Simulation summary

| Compound | Symmetry | Case | Theory | Remark | Result |
|---|---|---|---|---|---|
| HfO2 | P42/nmc | interstitial Li | DD-RSH-CAM | this charge state isn't settled | distance between Li and its nearest neighbor O in the -1 charge state 1.78 Å |
| c-In2O3 | - | Li substitutional on In, at the 24d position, 6 × O at ⟨d⟩ = 2.19 Å | DD-RSH-CAM | this charge state isn't settled | distance between Li and its nearest neighbor O in the 0 charge state 2.10 Å; off-center distance of the Li dopant, charge state 0 0.18 Å; distance between Li and its nearest neighbor O in the -1 charge state 1.94 Å; off-center distance of the Li dopant, charge state -1 0.30 Å; distance between Li and its nearest neighbor O in the -2 charge state 2.13 Å; off-center distance of the Li dopant, charge state -2 0.10 Å |
| alpha-quartz SiO2 | P3221 | interstitial Li | DD-RSH-CAM | - | distance between Li and its nearest neighbor O in the +1 charge state 1.94 Å; distance between Li and its nearest neighbor O in the 0 charge state 1.80 Å |
| monoclinic ZrO2 | No. 14 | Li in an interstitial position | DD-RSH-CAM | this charge state isn't settled | distance between Li and its nearest neighbor O in the +1 charge state 1.78 Å; distance between Li and its nearest neighbor O in the -1 charge state 1.80 Å |
| ZnInGaO4 | R3m | Li on Zn's site | DD-RSH-CAM | this charge state isn't settled | distance between Li and its nearest neighbor O in the +3 charge state 1.79 Å; off-center distance of the Li dopant, charge state +3 0.55 Å; distance between Li and its nearest neighbor O in the +2 charge state 1.87 Å; off-center distance of the Li dopant, charge state +2 0.52 Å; distance between Li and its nearest neighbor O in the -1 charge state 2.01 Å; off-center distance of the Li dopant, charge state -1 0.01 Å |
| anatase TiO2 | I41/amd | interstitial Li | DD-RSH-CAM | - | distance between Li and its nearest neighbor O in the +1 charge state 1.87 Å |
| sapphire (Al2O3) | - | Li in an interstitial position | HSE06 | - | distance between Li and its nearest neighbor O in the +1 charge state 1.92 Å |
| α-quartz GeO2 | - | Li in an interstitial position | DD-RSH-CAM | - | distance between Li and its nearest neighbor O in the +1 charge state 1.95 Å; distance between Li and its nearest neighbor O in the 0 charge state 1.83 Å |
| bixbyite Sc2O3 | - | Li in an interstitial position | DD-RSH-CAM | - | distance between Li and its nearest neighbor O in the +1 charge state 1.76 Å; distance between Li and its nearest neighbor O in the 0 charge state 1.76 Å |
| hexagonal La2O3 | No. 164 | Li in an interstitial position | HSE06 | - | distance between Li and its nearest neighbor O in the 0 charge state 2.28 Å |
| ordered Hf0.5Zr0.5O2 | No. 2 | Li in an interstitial position, chemically ordered alloy | DD-RSH-CAM | - | distance between Li and its nearest neighbor O in the +1 charge state 1.78 Å; distance between Li and its nearest neighbor O in the 0 charge state 1.82 Å |
| ζ-Nb2O5 | - | Li in an interstitial position | r2SCAN | - | distance between Li and its nearest neighbor O in the 0 charge state 1.88 Å |
| sinoite (Si2ON2) | - | Li in an interstitial position | DD-RSH-CAM | - | distance between Li and its nearest neighbor O in the +1 charge state 2.28 Å |
| normal spinel MgAl2O4 | - | Li substitutional on Mg | r2SCAN | - | distance between Li and its nearest neighbor O in the 0 charge state 1.87 Å; off-center distance of the Li dopant, charge state 0 0.28 Å |
| B-Ta2O5 | - | Li in an interstitial position | DD-RSH-CAM | this charge state isn't settled | distance between Li and its nearest neighbor O in the +1 charge state 1.96 Å; distance between Li and its nearest neighbor O in the 0 charge state 1.93 Å |